Relaxed structures from a DFT study of Al on In's site at the In core of the 30° Shockley partial in InP (F-43m)

They can include metastable forms and reference structures, such as a clean host or a free molecule. Learned potentials proposed many of the starting structures, and made any amorphous part.

The defect in the dipole's cell (AlIn287P288, charge -2), relaxed in r2SCAN:
576
Lattice="22.3452 -20.4671 0.9988 21.172 20.4671 -0.9253 0 0 16.707" pbc="T T T"
P 13.009 9.793 -0.404
In 27.555 7.233 -0.254
P 27.524 9.788 -0.253
In 15.435 10.635 -0.273
In 29.92 10.67 -0.341
P 17.897 6.386 -0.227
P 25.15 6.379 -0.193
In 20.313 7.228 -0.19
P 20.29 9.785 -0.203
In 22.705 10.637 -0.198
P 15.466 13.198 -0.246
P 22.712 13.193 -0.156
In 17.892 14.044 -0.165
In 25.124 14.055 -0.194
In 25.229 3.824 -0.135
P 17.961 16.601 -0.068
P 25.161 16.606 -0.105
In 22.94 0.416 0.022
In 20.388 17.468 -0.042
P 13.347 -0.432 0.073
In 28.008 -2.96 0.233
In 13.469 -2.979 0.251
P 30.529 -7.233 0.392
In 11.146 -6.406 0.442
P 11.105 -3.877 0.425
P 32.973 -3.743 0.368
In 32.948 -6.325 0.485
P 8.744 -7.26 0.624
In 6.394 -2.97 0.756
In 35.41 -2.92 0.854
P 6.518 -0.421 0.951
In 4.16 0.437 0.979
P 42.935 -0.441 1.131
In 40.551 0.426 1.187
P 35.602 -0.385 1.284
P 4.422 2.991 1.26
In 6.889 3.789 1.345
P 6.931 6.365 1.442
In 35.887 3.888 1.502
P 33.451 3.176 1.576
P 35.969 6.436 1.56
In 9.366 7.193 1.619
P 11.881 2.919 1.742
In 31.162 7.265 1.679
P 31.137 9.816 1.718
In 11.795 10.67 1.666
P 9.791 -0.562 1.776
In 14.281 3.813 1.848
P 14.245 6.38 1.766
P 28.768 6.391 1.825
P 16.656 9.788 1.826
In 26.316 10.636 1.842
P 26.461 2.977 1.945
In 28.867 3.834 1.862
P 21.527 6.375 1.905
In 16.665 7.226 1.851
In 23.938 7.226 1.894
P 23.907 9.781 1.888
In 19.077 10.635 1.884
P 19.097 13.195 1.925
P 26.309 13.186 1.884
In 21.516 14.051 1.942
P 31.265 -0.451 1.973
P 19.183 2.975 1.951
In 21.596 3.819 1.967
P 21.577 16.609 2.039
In 23.997 17.479 2.006
P 16.898 -0.422 2.135
P 24.184 -0.439 2.103
In 19.304 0.421 2.109
In 26.582 0.422 2.066
In 12.061 0.368 2.153
P 19.52 -17.481 2.306
In 21.933 -16.622 2.265
P 22.006 -14.062 2.343
P 19.584 -7.237 2.348
In 21.994 -6.392 2.335
P 21.931 -3.836 2.254
In 17.061 -2.975 2.273
In 24.344 -2.992 2.265
In 33.491 0.713 2.301
In 17.198 -13.191 2.398
In 24.426 -13.214 2.354
P 24.447 -10.652 2.376
P 17.201 -10.638 2.42
In 19.609 -9.792 2.374
In 26.872 -9.815 2.424
P 26.86 -7.252 2.385
In 14.731 -6.377 2.423
P 14.664 -3.824 2.361
P 29.235 -3.837 2.353
In 31.654 -2.948 2.391
In 12.361 -9.774 2.54
In 29.28 -6.397 2.459
In 9.915 -2.944 2.526
P 31.729 -10.69 2.565
P 12.326 -7.22 2.554
P 34.163 -7.219 2.602
In 7.539 -6.419 2.727
In 36.596 -6.395 2.831
P 7.552 -3.885 2.814
P 36.653 -3.834 2.924
In 39.103 -3.007 3.027
P 3.004 -0.428 3.097
In 7.881 0.398 3.058
In 0.61 0.43 3.167
P 39.352 -0.457 3.253
In 36.963 0.374 3.356
P 8.107 2.947 3.465
P 37.065 2.96 3.557
P 10.583 6.314 3.739
In 34.772 7.288 3.655
In 10.568 3.721 3.759
In 32.378 3.995 3.768
P 32.346 6.522 3.791
In 12.998 7.209 3.835
P 13.007 9.788 3.775
In 29.935 10.651 3.825
In 27.561 7.24 3.916
P 27.529 9.792 3.92
In 15.431 10.639 3.904
P 15.456 13.205 3.932
P 15.527 2.968 3.969
P 30.04 2.969 3.955
In 17.947 3.815 4.025
In 25.236 3.823 4.027
P 17.889 6.375 3.952
P 25.157 6.379 3.978
In 20.307 7.222 3.988
P 20.288 9.781 3.974
In 22.703 10.636 3.98
P 22.715 13.193 4.022
In 17.884 14.045 4.016
In 25.128 14.055 3.987
In 30.122 0.39 4.099
P 22.83 2.971 4.057
P 17.946 16.604 4.121
P 25.177 16.612 4.082
In 20.373 17.469 4.136
P 27.735 -0.453 4.191
P 20.571 -0.434 4.18
In 15.644 0.415 4.215
In 22.967 0.418 4.175
P 23.132 -17.475 4.348
P 18.306 -3.835 4.349
In 20.707 -2.986 4.329
P 13.224 -0.43 4.34
In 18.294 -16.631 4.395
In 25.563 -16.625 4.351
P 25.633 -14.062 4.445
In 20.797 -13.213 4.435
P 23.211 -7.247 4.43
In 18.369 -6.388 4.432
P 25.568 -3.851 4.372
In 27.985 -2.995 4.416
P 18.387 -14.068 4.472
In 28.065 -13.225 4.516
P 20.814 -10.652 4.459
P 28.093 -10.656 4.526
In 15.996 -9.787 4.513
In 23.23 -9.805 4.46
P 15.966 -7.238 4.49
In 25.63 -6.408 4.462
P 32.986 -3.731 4.541
In 13.454 -2.976 4.457
P 13.593 -10.635 4.595
In 30.52 -9.803 4.633
P 30.532 -7.226 4.569
In 11.115 -6.35 4.655
In 32.951 -6.316 4.66
P 11.047 -3.78 4.679
P 8.738 -7.268 4.801
In 6.424 -3.004 4.939
In 35.449 -2.967 5.024
P 6.654 -0.446 5.146
In 33.585 0.681 5.106
In 4.248 0.428 5.188
P 42.888 -0.437 5.302
In 40.494 0.427 5.38
P 4.429 2.987 5.444
P 35.813 -0.466 5.484
In 6.874 3.824 5.528
P 6.926 6.388 5.621
In 35.944 3.901 5.672
P 35.978 6.447 5.727
P 33.552 3.126 5.846
In 9.364 7.2 5.799
In 11.793 10.671 5.843
P 11.833 2.881 5.934
P 14.229 6.355 5.947
In 31.143 7.301 5.9
P 31.132 9.84 5.914
In 14.264 3.783 6.032
In 28.822 3.833 6.024
P 28.761 6.391 5.999
In 16.654 7.212 6.027
P 16.649 9.777 6
In 26.318 10.627 6.02
P 19.201 2.977 6.122
P 26.427 2.97 6.127
In 21.611 3.821 6.138
P 21.533 6.377 6.079
In 23.944 7.223 6.067
P 23.909 9.777 6.063
In 19.071 10.626 6.06
P 19.094 13.186 6.099
P 26.305 13.177 6.068
In 21.512 14.046 6.117
P 31.474 -0.376 6.171
P 21.569 16.604 6.21
In 23.985 17.478 6.184
P 16.98 -0.437 6.254
P 24.156 -0.447 6.285
In 19.367 0.424 6.253
In 26.545 0.415 6.265
In 21.917 -16.622 6.439
P 21.927 -3.839 6.43
In 17.099 -2.989 6.434
In 24.338 -2.998 6.443
P 19.497 -17.478 6.477
P 22 -14.061 6.52
In 24.421 -13.21 6.532
In 19.612 -9.791 6.549
P 19.584 -7.237 6.523
In 21.994 -6.394 6.512
P 14.713 -3.861 6.504
P 29.259 -3.816 6.528
In 12.095 0.379 6.534
In 17.208 -13.186 6.57
P 17.205 -10.634 6.595
P 24.447 -10.648 6.554
In 26.873 -9.809 6.607
P 26.867 -7.243 6.564
In 14.758 -6.41 6.586
In 29.29 -6.381 6.637
In 31.681 -2.902 6.566
P 31.727 -10.687 6.743
In 12.38 -9.825 6.692
P 12.365 -7.284 6.677
P 34.159 -7.218 6.778
In 7.539 -6.449 6.915
In 9.933 -3.105 6.91
In 36.592 -6.399 7.02
P 7.529 -3.907 7.027
P 36.637 -3.839 7.133
In 39.078 -2.991 7.212
P 2.984 -0.427 7.247
In 0.595 0.434 7.312
In 7.662 0.423 7.351
P 39.284 -0.436 7.461
In 36.893 0.459 7.608
P 8.085 2.954 7.634
P 9.938 -0.64 7.769
P 37.082 3.015 7.764
In 34.768 7.268 7.832
P 10.574 6.311 7.917
In 10.563 3.721 7.967
In 32.364 3.91 7.958
P 32.354 6.459 7.962
In 12.993 7.207 8.014
P 13.004 9.785 7.951
In 29.917 10.648 8.019
P 15.563 2.973 8.139
P 30.001 3 8.126
P 17.899 6.387 8.127
In 27.557 7.223 8.099
P 27.521 9.776 8.101
In 15.431 10.629 8.081
P 15.46 13.193 8.109
In 30.187 0.453 8.209
P 22.825 2.969 8.24
In 17.974 3.832 8.195
In 25.228 3.821 8.216
P 25.151 6.375 8.158
In 20.317 7.227 8.163
P 20.289 9.783 8.15
In 22.705 10.632 8.157
P 22.706 13.187 8.201
In 17.886 14.042 8.188
In 25.117 14.043 8.17
P 27.791 -0.435 8.34
P 17.949 16.6 8.284
P 25.139 16.594 8.262
In 20.373 17.469 8.31
P 20.565 -0.434 8.367
In 15.861 0.433 8.36
In 22.96 0.414 8.364
P 23.12 -17.473 8.522
In 25.554 -16.624 8.533
P 18.312 -3.839 8.531
P 25.576 -3.841 8.548
In 20.711 -2.986 8.508
P 13.53 -0.491 8.454
In 18.318 -16.617 8.587
P 25.628 -14.061 8.621
In 20.799 -13.205 8.614
P 20.816 -10.645 8.638
In 23.232 -9.8 8.639
P 23.214 -7.241 8.608
In 18.37 -6.393 8.611
In 25.634 -6.4 8.639
In 13.551 -3.046 8.621
In 27.995 -2.981 8.585
P 18.389 -14.055 8.653
In 28.062 -13.233 8.708
P 28.09 -10.662 8.709
In 15.992 -9.801 8.692
P 15.969 -7.249 8.673
P 30.527 -7.229 8.747
P 32.97 -3.739 8.721
P 13.589 -10.652 8.777
In 30.517 -9.806 8.812
In 11.186 -6.569 8.818
In 32.946 -6.321 8.838
P 11.232 -4.061 8.835
P 8.745 -7.283 8.987
In 6.368 -2.999 9.138
In 35.408 -2.918 9.21
P 6.433 -0.45 9.381
In 4.092 0.445 9.399
P 42.91 -0.439 9.464
In 40.527 0.43 9.528
P 35.599 -0.384 9.648
P 4.408 2.993 9.629
In 6.877 3.787 9.734
P 6.926 6.361 9.809
In 35.917 3.891 9.882
P 35.969 6.44 9.915
P 9.994 -0.658 10.023
In 9.361 7.193 9.983
In 11.792 10.669 10.02
P 11.899 2.905 10.088
P 33.508 3.149 10.069
P 14.247 6.377 10.119
In 31.148 7.284 10.061
P 31.136 9.824 10.089
In 14.305 3.812 10.201
In 28.831 3.825 10.241
P 28.765 6.383 10.183
In 16.668 7.225 10.206
In 23.947 7.228 10.249
P 16.654 9.786 10.179
P 23.914 9.782 10.241
In 19.075 10.632 10.238
In 26.324 10.635 10.198
P 26.32 13.186 10.241
P 31.269 -0.45 10.338
P 19.206 2.981 10.303
P 26.433 2.968 10.311
In 21.615 3.826 10.322
P 21.536 6.381 10.257
P 19.089 13.19 10.278
In 21.506 14.045 10.297
In 26.578 0.414 10.422
P 21.553 16.601 10.392
In 23.966 17.471 10.37
P 17.01 -0.433 10.48
P 24.179 -0.442 10.46
In 12.272 0.379 10.48
In 19.388 0.43 10.46
In 21.917 -16.619 10.622
P 21.93 -3.836 10.61
In 17.121 -2.987 10.624
In 24.342 -2.994 10.62
P 19.502 -17.477 10.667
P 21.998 -14.059 10.698
In 24.419 -13.213 10.712
P 24.442 -10.651 10.733
In 19.609 -9.791 10.729
P 26.855 -7.254 10.744
P 19.584 -7.236 10.705
In 21.994 -6.392 10.69
P 14.743 -3.87 10.716
P 29.23 -3.839 10.709
In 31.65 -2.949 10.748
In 33.5 0.687 10.72
In 17.199 -13.189 10.754
P 17.201 -10.636 10.778
In 26.868 -9.817 10.789
In 14.769 -6.418 10.775
In 29.277 -6.398 10.816
P 31.725 -10.691 10.92
In 12.391 -9.857 10.897
P 12.391 -7.326 10.91
In 9.999 -3.12 10.854
P 34.159 -7.219 10.954
In 7.554 -6.421 11.096
In 36.592 -6.394 11.186
P 7.575 -3.878 11.178
P 36.646 -3.833 11.282
In 39.095 -3.006 11.381
In 7.885 0.326 11.419
P 2.905 -0.439 11.46
In 0.539 0.439 11.517
P 39.345 -0.455 11.607
In 36.958 0.379 11.721
P 8.159 2.886 11.798
P 37.059 2.963 11.953
In 34.775 7.274 12.024
In 10.612 3.705 12.136
P 10.589 6.302 12.086
P 13.007 9.788 12.126
In 32.376 3.991 12.211
P 32.346 6.517 12.157
In 13 7.21 12.189
In 29.935 10.645 12.2
P 15.556 2.976 12.319
P 30.035 2.965 12.319
P 17.9 6.384 12.304
P 25.158 6.379 12.336
In 20.317 7.228 12.341
In 27.562 7.238 12.274
P 20.292 9.785 12.326
P 27.529 9.789 12.279
In 15.43 10.639 12.258
In 22.707 10.636 12.333
P 15.453 13.204 12.285
In 25.127 14.054 12.341
P 22.834 2.974 12.422
In 17.968 3.827 12.374
In 25.24 3.824 12.402
P 22.715 13.192 12.374
In 17.881 14.044 12.369
P 25.172 16.604 12.424
In 15.76 0.425 12.532
In 22.978 0.42 12.543
In 30.117 0.386 12.461
P 17.938 16.602 12.474
In 20.362 17.467 12.493
P 13.391 -0.453 12.613
P 27.729 -0.454 12.55
P 20.584 -0.431 12.562
P 23.119 -17.472 12.703
In 25.553 -16.619 12.721
P 18.319 -3.835 12.725
P 25.563 -3.849 12.73
In 20.718 -2.984 12.694
In 18.287 -16.628 12.769
P 18.381 -14.065 12.832
P 25.628 -14.058 12.802
In 20.792 -13.21 12.793
P 20.809 -10.649 12.818
In 23.225 -9.803 12.817
P 23.206 -7.244 12.789
In 18.375 -6.388 12.796
In 25.626 -6.406 12.819
In 13.504 -3.007 12.778
In 27.981 -2.996 12.771
In 28.067 -13.242 12.893
P 28.094 -10.669 12.886
In 15.998 -9.793 12.878
P 15.975 -7.244 12.867
P 30.53 -7.228 12.924
P 32.983 -3.731 12.897
P 13.6 -10.653 12.982
In 30.518 -9.806 12.991
In 11.164 -6.447 12.977
In 32.949 -6.317 13.014
P 11.144 -3.915 12.968
P 8.754 -7.277 13.163
In 6.405 -2.957 13.294
In 35.444 -2.958 13.382
P 6.552 -0.421 13.491
In 4.185 0.421 13.516
In 33.57 0.712 13.529
P 42.864 -0.44 13.667
In 40.48 0.427 13.738
P 4.431 2.979 13.793
P 35.806 -0.455 13.852
In 6.913 3.732 13.894
P 6.941 6.325 13.973
In 35.901 3.894 14.066
P 35.972 6.441 14.1
In 9.366 7.184 14.15
P 9.804 -0.586 14.183
In 11.792 10.667 14.195
P 11.891 2.905 14.277
P 14.247 6.376 14.296
In 31.156 7.27 14.282
P 31.139 9.815 14.284
P 33.488 3.154 14.352
In 14.289 3.807 14.381
In 28.857 3.838 14.406
P 21.534 6.38 14.435
P 28.761 6.394 14.358
In 16.666 7.226 14.38
In 23.945 7.228 14.423
P 16.656 9.788 14.353
P 23.912 9.783 14.418
In 19.077 10.632 14.413
In 26.321 10.638 14.375
P 26.318 13.188 14.415
P 31.461 -0.385 14.536
P 19.198 2.98 14.481
P 26.454 2.976 14.497
In 21.608 3.823 14.498
P 19.097 13.19 14.451
In 21.514 14.048 14.469
In 23.988 17.477 14.528
P 16.963 -0.427 14.642
In 19.353 0.427 14.629
In 26.545 0.421 14.628
P 21.57 16.603 14.56
P 24.156 -0.442 14.655
In 12.067 0.345 14.673
P 19.501 -17.48 14.836
In 21.916 -16.617 14.796
P 21.926 -3.836 14.798
In 17.088 -2.98 14.798
In 24.338 -2.993 14.805
P 21.998 -14.057 14.874
In 17.202 -13.188 14.934
In 24.418 -13.207 14.888
P 24.446 -10.645 14.907
In 19.607 -9.79 14.912
P 19.58 -7.235 14.891
P 26.867 -7.243 14.918
In 21.991 -6.392 14.873
P 14.7 -3.842 14.882
P 29.257 -3.817 14.882
In 31.678 -2.909 14.925
P 17.199 -10.636 14.964
In 26.873 -9.808 14.961
In 14.749 -6.392 14.951
In 29.289 -6.382 14.992
P 31.728 -10.699 15.093
In 12.376 -9.815 15.072
P 12.36 -7.274 15.067
P 34.159 -7.221 15.131
In 9.939 -2.948 15.052
In 7.548 -6.405 15.261
In 36.591 -6.398 15.373
P 7.561 -3.872 15.351
P 36.639 -3.838 15.485
In 39.082 -2.994 15.569
P 2.956 -0.431 15.591
In 7.986 0.313 15.683
In 0.583 0.436 15.67
P 39.299 -0.442 15.829
In 36.913 0.451 15.967
P 8.146 2.9 16.007
P 37.093 3.006 16.121
In 34.735 7.248 16.2
In 10.591 3.723 16.305
Al 32.367 3.912 16.328
P 10.589 6.317 16.265
P 32.353 6.307 16.318
In 13.001 7.215 16.363
P 15.547 2.979 16.496
P 30.146 3.061 16.477
In 30.205 0.495 16.563
P 22.823 2.97 16.598
In 17.957 3.827 16.551
P 20.539 -0.432 16.744
P 27.81 -0.408 16.695
In 15.72 0.424 16.705
P 23.129 -17.472 16.871
In 18.323 -16.617 16.942
In 25.564 -16.622 16.876
P 18.287 -3.833 16.902
P 25.588 -3.83 16.903
In 20.692 -2.986 16.871
P 18.392 -14.057 17.01
P 25.633 -14.06 16.97
In 20.802 -13.205 16.971
In 28.074 -13.245 17.043
P 20.82 -10.645 16.993
In 23.235 -9.797 16.993
P 15.946 -7.242 17.043
P 23.22 -7.237 16.963
In 18.351 -6.389 16.974
In 25.639 -6.391 16.992
P 28.095 -10.671 17.054
In 15.97 -9.8 17.055
P 13.564 -10.659 17.157
In 30.52 -9.811 17.162
